formula; case; method; remark; quadrupole coupling C_Q of ¹¹⁵In [MHz]
amorphous InGaZnO4 with a low mass density of 5.24 g cm⁻³; "In atom (bonded to 6 O; 3.66 Å from the defect) at interstitial H (charge -1; as H on metal; nearest metals In at 1.8 Å, In at 1.9 Å, Zn at 2.6 Å, Ga at 2.8 Å and In at 3.4 Å)"; LAK on r²SCAN geometries; "such values missed their lab check, which had only other elements; a learned potential made the glass; usually not the lowest form at this charge; includes a lasting rearrangement of the glass; the sign means little, as η is near 1"; -245